Simulation summary

Within SevenNet-l3i5 (machine-learned potential), a nickel dopant on a cobalt site (NiCo) in cubic Laves phase TaCo2 (1/16 substitution) is found to have a substitution energy of -0.05 eV.

Within PBE, tetragonal VTaC2 (P4/mmm) (remark: without LO-TO splitting) is found to have a top optical phonon of 678 cm-1.

Within PBEsol, a neutral nickel vacancy defect (VNi) in tetragonal RuPd2NiGe2 (P-4m2) (24-atom cell, μ_i = μ_i(pure element)) is found to have a defect formation energy of 0.12 eV.

Within PBE, Sc2Nb2BC (Cm) is found to have a density of states within about 0.4 eV of the Fermi level of 0.642 states/eV per atom.

Within PBE+D3, a neutral antimony vacancy defect (VSb) (site 3 of 3) in monoclinic InSb3Te6 (Cm) (supercell size: 30 atoms) (remark: doubtful) is found to have a density of states within about 0.4 eV of the Fermi level of 0.441 states/eV per atom.

Within PBEsol+D3(BJ), triclinic RbAgIn2Br8 (P-1) is found to have an energy of formation of -1.22 eV/atom.

Within LDA, monoclinic ZrTiGeSi3 (C2) is found to have a volume of 15.1 Å³/atom.

Within revPBE+D3, a sheet of Sb4S3Se3 (Pmc21) (1 layer) (remark: doubtful) is found to have an ionization energy of 5.05 eV.